Calculated properties

| compound | case | method | remark | result |
|---|---|---|---|---|
| decomposition of Co(CO)3(NO)* to Co(CO)3* + NO* on CH3-covered Co/Si-terminated CoSi(100) at 5.1 CH3/nm² | lateral cell area: 1.17 nm² | rev-vdW-DF2 | this method missed its lab check on clean surfaces' barriers; the surface itself rearranges; the layer rearranges into a higher form than its reference, and a lower one may exist; an adsorbed state may be short-lived; the barrier may be too high, as the path starts above the reactants' lowest state; the saddle has no imaginary mode on a rigid slab; further bonds break past the saddle | barrier height from the adsorbed reactant to the transition state 0.45 eV |
| reaction Mo(C6H6)(CO)3* → Mo(cyclo[CCHCHCHCHCH])(CO)3* + H* on Mo(110) precovered with 11.4 H per nm² | lateral cell area: 1.75 nm² | optB88-vdW//rev-vdW-DF2 | the same calculation in rev-vdW-DF2 missed its lab check on clean surfaces' barriers; the barrier may be too high, as the path starts above the reactants' lowest state | barrier height from the adsorbed reactant to the transition state 2.39 eV; E_TS relative to the gas-phase reactant -1.84 eV |